formula	symmetry	case	functional	remark	result
diamond cubic Si	-	interstitial As atom, ground-state structure at each charge state q	hybrid DFT (HSE06)	-	(+/0) defect level above the top of the valence band 0.38 eV; pressure derivative of the (+1/0) level position above the valence-band maximum -22 meV/GPa; pressure coefficient of E_C − ε(+1/0) 5 meV/GPa
β-Si3N4	-	Sn dopant on a Si site	r2SCAN with HSE06 band edges	the host's gap may be too narrow	(0/2−) defect level above the top of the valence band 4.25 eV; (0/2−) defect level below the bottom of the conduction band 1.51 eV
monoclinic HfO2	P2_1/c	Bi dopant on a Hf site, spin magnetic moments of 1 and 0 μB in charge states 0 and -1, respectively	DD-r2SCAN	one charge is never the lowest (negative U)	(0/−) defect level above the top of the valence band 2.38 eV; (0/−) defect level below the bottom of the conduction band 4.20 eV
baddeleyite (ZrO2)	-	interstitial W atom	G₀W₀@r2SCAN + r2SCAN relaxation energies	a lower state may be missing; spin-orbit coupling matters here, and is left out; less sure for a partly filled d or f shell; the host's gap may be too narrow; not converged with the cell's size; not checked against measurements	(3+/2+) defect level above the top of the valence band 3.15 eV; (2+/+) defect level above the top of the valence band 3.74 eV; (+/0) defect level above the top of the valence band 4.14 eV
wurtzite AlN	-	Pt dopant on an Al site	r2SCAN with HSE06 band edges	spin-orbit coupling matters here, and is left out; less sure for a partly filled d or f shell; a charge may not be stable; an unsure finite-size correction; the host's gap may be too narrow	(3+/2+) defect level above the top of the valence band 0.15 eV; (3+/2+) defect level below the bottom of the conduction band 5.45 eV
cristobalite-like GeSe2	I-42d	As on Ge's site	r2SCAN+rVV10 with HSE06 band edges	a charge may not be stable; this method missed its lab check	(+/0) defect level above the top of the valence band 1.03 eV; (+/0) defect level below the bottom of the conduction band 1.34 eV; (0/−) defect level above the top of the valence band 1.14 eV; (0/−) defect level below the bottom of the conduction band 1.24 eV
2H-WS2	-	Y dopant on a W site	DD-RSH-CAM + a hydrogenic model with r2SCAN's band mass	the carriers may be the host's own; this method missed its lab check	(0/−) defect level above the top of the valence band 0.09 eV; (0/−) defect level below the bottom of the conduction band 1.52 eV
InGaZnO4	P2/m	Hf on In's site next to Zn on Ga's site, with its cations ordered, in its lowest form at each charge	DD-r2SCAN	not checked against measurements	(+/0) defect level above the top of the valence band 1.03 eV; pressure derivative of the (+1/0) level position above the valence-band maximum -15 meV/GPa; pressure coefficient of E_C − ε(+1/0) 38 meV/GPa